Calculated properties

SOGGA11 predicts that orthorhombic Ru3CoAgAl4 intermetallic (Fmm2, no. 42) has a near-EF spin polarization of -30.54 % and a highest spin moment of any atom of 1.537 μB.